Calculated properties

[PBE+D3(BJ)] SbVS4 [P-6m2], Pb_Sb defect, 1/4 substitution: energy of substitution = 0.65 eV
[AM05] BC8 silicon, Al_Si defect, 1/32 substitution (remark: doubtful: it includes the strain energy of another functional's geometry): energy of substitution = 0.55 eV
[DFT-LDA] Bi2Se [P-3m1], P_Se defect (6-fold site), 1/12 substitution: energy of substitution = 1.39 eV
[MACE-MPA-0 (machine-learned potential)] Sn2Si5Ge7 [Cm], Al_Si defect (site 3 of 3), 1/10 substitution: energy of substitution = 0.09 eV
[GGA-PBE] WTe2 (tungsten ditelluride), Sc_W defect in a sheet, 1/12 substitution (remark: doubtful: it includes the strain energy of another functional's geometry): energy of substitution = -1.45 eV
[r²SCAN+rVV10] MgZrInC [P-6m2], O_C defect, 1/8 substitution (remark: doubtful: it includes the strain energy of another functional's geometry): energy of substitution = -4.26 eV
[PET-OMat-S+D3(BJ) (machine-learned potential)] Mg2GeHfO6 [R3], Al_Hf defect, 1/4 substitution: energy of substitution = 3.22 eV
[PET-OMat-S (machine-learned potential)] MoZrS4 [P-6m2], Bi_S defect (next to 3 Mo), 1/16 substitution (remark: doubtful: it includes the strain energy of another functional's geometry): energy of substitution = 1.64 eV
[GGA-PBE] MoNiSi [F-43m], Cu_Ni defect, 1/8 substitution: energy of substitution = 1.48 eV
[r²SCAN+rVV10] W2S3Te [P3m1], P substituting for S (site 3 of 3), 1 in 12 (remark: doubtful: it includes the strain energy of another functional's geometry): energy of substitution = 1.60 eV
[DFT-LDA] B3Al4NAs6 [Cm], In_B defect (site 1 of 3), 1/9 substitution (remark: doubtful: it includes the strain energy of another functional's geometry): energy of substitution = -0.75 eV
[MACE-MPA-0 (machine-learned potential)] delafossite silver aluminate [R-3m], Sc_Al defect, 1/7 substitution: energy of substitution = -0.79 eV
[PET-MAD-S 1.6 (machine-learned potential)] Ti2PtNiSi2 [Pmn21], Pd_Pt defect, 1/4 substitution: energy of substitution = 0.67 eV
[PET-OMAD-S (machine-learned potential)] Al4Sb3As [P-43m], Ge_Sb defect, 1/12 substitution: energy of substitution = 0.67 eV
[MACE-MPA-0+D3(BJ) (machine-learned potential)] Cd2SeSO8 [Pm], Ag substituting for Cd (site 2 of 2), 1 in 4: energy of substitution = 3.07 eV
[GGA-PBEsol] MgHgSeTe [R3m], Sb_Te defect (next to 3 Hg and 1 Mg), 1/8 substitution: energy of substitution = 0.97 eV
[GGA-PBEsol] hexagonal-diamond germanium [P63/mmc], As_Ge defect, 1/36 substitution: energy of substitution = 0.45 eV
[MACE-MPA-0 (machine-learned potential)] Li5NCl2 [R-3m], O_N defect, 1/4 substitution: energy of substitution = -3.59 eV
[GGA-PBEsol] Ge2STe [Cm], C_Ge defect (site 1 of 2), 1/18 substitution: energy of substitution = 4.25 eV
[PET-OMat-S (machine-learned potential)] β-silicon nitride, Ge_Si defect, 1/12 substitution: energy of substitution = 2.55 eV
[GGA-PBEsol] K4CdAs2 [R-3m], Ba_K defect (10-fold site), 1/16 substitution (remark: doubtful): energy of substitution = -0.53 eV
[rev-vdW-DF2] ZrGe3Si2N8 [R-3m], Se_N defect (next to 1 Si), 1/16 substitution (remark: doubtful: it includes the strain energy of another functional's geometry): energy of substitution = 3.72 eV
[GGA-PBE] Sc2PBr3 [P4/mmm], S substituting for P, 1 in 4: energy of substitution = -1.84 eV
[PBE+D3(BJ)] 3R-MoSe2 [R3m], As substituting for Se (site 1 of 2), under -0.75% of biaxial strain in the (0001) plane, 1 in 24: energy of substitution = 1.39 eV
[PET-MAD-S 1.6 (machine-learned potential)] Sn2GeSiO8 [Imm2], Sb_Sn defect (site 1 of 2), 1/8 substitution: energy of substitution = 0.91 eV
[DFT-LDA] In2Ga2S3Se [Pm], Pb_In defect (next to 1 Ga, 2 S and 1 Se), 1/8 substitution (remark: doubtful: it includes the strain energy of another functional's geometry): energy of substitution = 1.13 eV
[GGA-PBEsol] HfZrTi2Si4 [P-1], Ga_Si defect (next to 1 Hf, 2 Si, 4 Ti and 2 Zr), 1/16 substitution: energy of substitution = 0.54 eV
[rSCAN] Ta2NbC3 [C2/m], W_Nb defect, 1/5 substitution (remark: doubtful: it includes the strain energy of another functional's geometry): energy of substitution = 1.66 eV
[PBE+D4] CuPt-ordered Ga2PAs [R3m], S substituting for As, 1 in 7 (remark: doubtful: it includes the strain energy of another functional's geometry): energy of substitution = 0.05 eV
[MACE-MPA-0 (machine-learned potential)] anatase (titanium dioxide), Hf_Ti defect, 1/10 substitution: energy of substitution = -1.44 eV
[PET-MAD-S 1.6 (machine-learned potential)] B20 NiSi [P213], As substituting for Si, 1 in 16: energy of substitution = 1.32 eV
[SevenNet-l3i5 (machine-learned potential)] Pt3PdGe2Si2 [Pm], Al_Si defect (8-fold site), 1/8 substitution: energy of substitution = -0.69 eV